At the r2SCAN with HSE06 band edges level, Bi on Al's site in w-AlN (in the growth that favours it most, with chemical potentials relative to the elements of 0 eV for Bi and -2.23 eV for Al) (remark: an unsure finite-size correction; not checked against measurements) shows a defect formation energy at the valence band maximum (q = +2) of 1.03 eV and a defect formation energy at the valence band maximum (q = -4) of 27.30 eV. According to r2SCAN+rVV10, the etch step (*N)2(*NH)Si(NH2) + HF(g) → (*N)2(*NH)SiF + NH3(g) (HF replacing NH2) on amorphous Si3N4 substrate covered with NH2 at 4.3 per nm² and NH at 4.3 per nm² (four-coordinate Si site, Si-N = 1.71/1.71/1.81/1.85 Å in the initial state, 1.71 Å bond dissociates, 1.16 nm² periodic cell) (remark: this method missed its lab check on barriers; its edge-sharing tetrahedra may be unusually reactive; one patch of a glass that a learned potential made; one site of one small amorphous model; other bonds change too; the surface is metastable, as it has a lower form) has an activation barrier (from an intermediate) of 0.97 eV, a barrier height relative to the separated reactants of 0.11 eV, a reverse activation energy from an intermediate of 2.01 eV and an effective activation energy Ea,eff (largest rise from any state to any subsequent state, desorption included) of 0.98 eV. At the ωB97X-D3(BJ) level, gaseous RuH2F⁻ (triplet, anion of: fluorodihydridoruthenium) shows a harmonic vibrational frequency of mode 1 of 6 (ascending order) of 142 1/cm, a harmonic vibrational frequency of mode 2 of 6 (ascending order) of 290 1/cm, a harmonic vibrational frequency of mode 3 of 6 (ascending order) of 442 1/cm, a harmonic vibrational frequency of mode 4 of 6 (ascending order) of 728 1/cm, a harmonic vibrational frequency of mode 5 of 6 (ascending order) of 1927 1/cm and a harmonic vibrational frequency of mode 6 of 6 (ascending order) of 2020 1/cm. At the PBEsol + Landauer transport level, the Ru-doped Σ9 (114)[1-10] symmetric tilt grain boundary in bcc Mo (sitting substitutionally on Mo positions, solute excess counted as 4.75 solute atoms per nm²) (remark: the same calculation in r2SCAN missed its lab check on pure metals' clean boundaries; may not be converged) shows an increase in resistance-area product over the clean boundary of -0.024 fΩ m², an ASR (area-specific resistance) of 0.816 fΩ m², a R̄ of 50.8 % and an area-normalised Landauer conductance, G/A of 0.6231 ×10¹⁵ S/m². At the PBEsol on HSE06 geometries level, the N–H complex (N(O)–H(i)) in zircon-type HfSiO4 (charge +1, spin 1/2, about C1 symmetry, nucleus: N with 1 H at 1.03 Å, 1 Si at 1.75 Å and 2 Hf at 2.23 to 2.69 Å, part of the defect and with the most spin) (remark: this charge is never the stable one) shows a ¹⁴N Fermi contact hyperfine constant of 17.6 MHz, a ¹⁴N anisotropic hyperfine constant b (A∥ = a + 2b) of 31.4 MHz, a ¹⁴N NQCC of 3.71 MHz and a local spin population from Voronoi analysis of 0.609 electrons. At the DLPNO-CCSD(T)/CBS//B3LYP-D4 plus ωB97M-V/SMD solvation level, the reaction HCl + Si(OH)3(NHSiH3) → SiH3(NH2) + SiCl(OH)3 in aqueous solution (1 M undissociated species in pure water, implicit solvent only) (remark: checked against only a few measurements) shows a G(products) − G(reactants) at 25 °C of -26.1 kJ mol⁻¹. At the ωB97M-V/SMD//B3LYP-D4 level, the first transition state in the aqueous cleavage of the Si-O bond of Si(OH)F2-OSiH3 (a cluster model of SiO2) by water (helped by ethylenediamine) (3 further explicit waters, etchant at 1 mol/L, associative path; at this point: Si-O forms and H transfer) shows a Si–O(leaving group) Wiberg bond index of 0.67, a q_IAO(central Si) of 1.93 e, a charge of the departing O atom in the intrinsic atomic orbital basis of -1.03 e and a Wiberg bond index (WBI) for the incipient Si–O bond of 0.35. At the B2GP-PLYP-D3(BJ)//ωB97X-D3(BJ) level, the gas-phase dissociative electron attachment e⁻ + GeH2(NHMe2) → GeH(NHMe2)⁻ (as loosely held pieces) + H (remark: not checked against measurements) shows a thermochemical threshold at 0 K of 2.70 eV. According to HSE06 on r2SCAN geometries, 4H-SiC (P63mc) with Sn on 2.08% of the Si sites (1.0×10²¹ cm⁻³) (periodic array of neutral dopants, site beside 4 C (hexagonal), at the undoped r2SCAN lattice, site symmetry 3m, no spin-orbit coupling) (remark: this method missed its lab check; another form is close in energy, and other methods may prefer it) has a computed doping-induced change in the separation of the host-like conduction and valence band edges of 0.010 eV. According to r2SCAN, Te on O's site in monoclinic HfO2 (P21/c) (on the O site with 3 Hf neighbours at a mean 2.08 Å, net spin 0 μB at charge +2 and 1 μB at charge +1) (remark: it has rearranged away from the named sites; one charge is never the lowest (negative U); such values missed their lab check) has an emission linewidth at 0 K for electron capture by the +2 charge state of 0.50 eV. According to HSE06, In substituting for C (In(C)) in 3C-SiC (F-43m, No. 216) (remark: not checked against measurements) has a (3+/2+) level relative to the valence band maximum of 0.46 eV, a (3+/2+) level's depth below the conduction band minimum of 1.76 eV, a (2+/+) level relative to the valence band maximum of 1.20 eV, a (2+/+) level's depth below the conduction band minimum of 1.03 eV, a (+/0) level relative to the valence band maximum of 1.59 eV and a (+/0) level's depth below the conduction band minimum of 0.64 eV. At the LAK on r2SCAN geometries level, a Ga atom (neighbours O at 1.81, 1.84 and 1.95 Å; nearest metal Zn at 2.95 Å; 1.67 Å from the defect) with the most spin in its sphere at an O vacancy (charge +1; the missing O was bonded to 1 In, 2 Ga and 1 Zn; nearest metals Ga at 1.7 Å, Zn at 2.0 Å, Ga at 2.3 Å, In at 2.4 Å and Ga at 3.5 Å) in amorphous 1:4:1 indium-gallium-zinc oxide (remark: a learned potential made the glass; this form is never the stable one in HSE06) shows a s-projected atomic spin population (PAW sphere) of 0.092 electrons, an α minus β p-electron population in the atom's PAW sphere of 0.107 electrons and a spin-up minus spin-down d occupation in the atom's PAW sphere of 0.008 electrons. According to r2SCAN+rVV10//rev-vdW-DF2, the elementary step COH* → OH* + C* on CoSi2(111) with Si termination (remark: the same calculation in rev-vdW-DF2 missed its lab check) has a forward activation barrier from the adsorbed reactant of 1.08 eV. At the HSE06 level, Al substituting for Mo in free-standing monolayer 2H-MoS2 (remark: a charge is only barely stable) shows a preferred charge state when the Fermi level lies at the middle of the band gap of 0.00 e, a largest stable q (signed) of 1 e and a lower limit of the stable charge-state range of -2 e. According to HISS, substitutional N on the O site in amorphous In-Ga-O (In:Ga = 1:2) (O site, d(Ga–O) = 1.87, 1.88, 2.04 Å in the defect-free cell, EF = E_CBM, chemical potentials from ½N2 and ½O2) (remark: a learned potential made the glass; not checked against measurements, and a related check on crystals missed; one site in one model) has a formation energy of the defect in the +1 charge state of 5.66 eV and a formation energy of the defect in the -1 charge state of 3.27 eV. According to HSE06-D3(BJ)//r2SCAN+rVV10, the reaction O-H* + Mo(NMe2)4 → O-Mo(NMe2)3* + HNMe2 (Mo(NMe2)4 = tetrakis(dimethylamido)molybdenum) at a full inhibitor layer of (dimethylamino)trimethylsilane (bound by SiMe3(NMe2) + H* → SiC3H9* + C2H7N; 2.7 per nm²), less one molecule per cell, on amorphous Al2O3 with 7.2 OH/nm² (cell footprint 1.11 nm²) (remark: not checked against measurements; its electronic state is in doubt; one patch of a glass that a learned potential made; the slab has a lower form) has a TS energy relative to separated reactants of 0.18 eV, an ETS − EIS, with the adsorbed state as initial state (IS) of 1.19 eV and a shift of the transition-state energy by the inhibitor, inhibited less uninhibited surface, each at its best site of 1.21 eV. At the r2SCAN + Boltzmann transport with a constant mean free path level, BaZn2Sn2 (P4/nmm, No. 129) (r2SCAN-optimized geometry) (remark: this method missed its lab check; may not be converged; so anisotropic that a polycrystal's value can lie far from the mean) shows a normal Hall coefficient at 295 K (low field along a, negative for n-type conduction) of 9.20 ×10⁻¹⁰ m³/C, a low-field ordinary Hall coeff. (295 K, B ∥ c, n-type negative) of 2.40 ×10⁻¹⁰ m³/C and an ordinary Hall coefficient R0 in the weak-field limit at 295 K, averaged over directions (negative for electron-like carriers) of 6.93 ×10⁻¹⁰ m³/C. At the scalar-relativistic r2SCAN level, an isolated pair of neutral Rb and Sn atoms (lowest electronic state found, classical scattering by the repulsive part of the potential, Rb striking Sn at rest, by laboratory energy) (remark: not checked against measurements) shows a Sn at 172 eV of 449 eV Å², a Sn at 516 eV of 822 eV Å², a Sn at 1720 eV of 1520 eV Å² and a Sn at 5160 eV of 2380 eV Å². According to ωB97M-V//PBE0-D3(BJ), the gas-phase reaction SiH3Et → SiH3 + Et has an enthalpy of bond dissociation at 298 K of 357.7 kJ mol⁻¹, a reaction Gibbs free energy at 298 K and 1 bar of 306 kJ mol⁻¹, a reaction Gibbs free energy at 500 K and 1 bar of 270 kJ mol⁻¹ and a reaction Gibbs free energy at 700 K and 1 bar of 235 kJ mol⁻¹. At the rev-vdW-DF2 level, Ru(C2H5)Cp(CO)2 adsorbed on Ru(0001) precovered with 5.0 O per nm² (1.59 nm² cell) shows a shortest Ru_ads–Ru_surf distance of 2.74 Å, a shortest C–Ru bond length between adsorbate and surface of 1.95 Å, a shortest O–Ru bond length between adsorbate and surface of 2.20 Å, a longest Ru–C bond in the adsorbed species of 2.32 Å, a d_max(C-C) within the adsorbate of 1.51 Å and a longest C–O bond in the adsorbed species of 1.24 Å. According to a collision-limit estimate on PBE0-D3(BJ) with Lindemann falloff, the gas-phase reaction MoO2F2 → MoO2F + F (remark: not checked against measurements) has a lg(k_upper / s⁻¹) at 300 °C, 100 Pa of N2 of -32.2. At the r2SCAN level, an In atom (bonded to 6 O; 3.52 Å from the defect) at an O vacancy holding one H (charge -1; as H on metal; the missing O was bonded to 1 In, 1 Ga and 1 Zn; nearest metals In at 2.0 Å, Zn at 2.1 Å, Ga at 2.6 Å, Ga at 3.2 Å and Zn at 3.5 Å) in amorphous 1:2:1 indium-gallium-zinc oxide (remark: not checked against measurements; a learned potential made the glass; metals trap two of the electrons, and in HSE06 such forms are almost never as stable as charge +1; includes a lasting rearrangement of the glass; without the cell's charged background, about 0.2 eV higher per unit of positive charge; with the core hole its sign may differ) shows an initial-state In 1s core-level shift (CLS) from the mean In binding energy in the defect-free film of 0.17 eV and a ΔEB(In 1s, initial state) with respect to the same site in the defect-free cell of -0.06 eV. At the HISS level, Cl_O in amorphous In-Ga-Zn-O (In:Ga:Zn = 10:1:1) (site mean) (remark: a learned potential made the glass; not checked against measurements; some sites trap no further electrons; some of its traps are shallow in r2SCAN, and may ionise in a larger cell) shows a (+/-) level's depth below the conduction band minimum of -0.56 eV. At the LAK + Boltzmann transport with a constant relaxation time level, LuRh3C (Pm-3m, No. 221) (r2SCAN-optimized geometry) (remark: the same calculation in r2SCAN missed its lab check on Hall coefficients for a constant mean free path; the mean Hall coefficient's sign depends on the scattering that is assumed) shows an ordinary RH (295 K, B → 0) of 67.7 ×10⁻¹⁰ m³/C.